Computed values

Calculations on a surface Ti atom (bonded to 5 O, and to O of the adsorbate; 2.5 Å below the adsorbate-free surface's top heavy atom) beside intact adsorbed HCOOH on chlorinated rutile TiO2(110), with 2.6 terminal Cl and 2.6 bridging Cl per nm² (coverage 0.87 per nm²) with r2SCAN ΔSCF on r2SCAN+rVV10 geometries (remark: its lab check passed, but had no case like this; the substrate's Ti line converged slowly; less sure, as electrons probably drifted into a level that the hole pulls down; less sure for a transition metal in a compound) yield a Ti 2p3/2 binding energy shift relative to the substrate peak of 0.18 eV and a final-state (screening) contribution to the Ti 2p3/2 binding energy shift from the substrate line of 0.05 eV.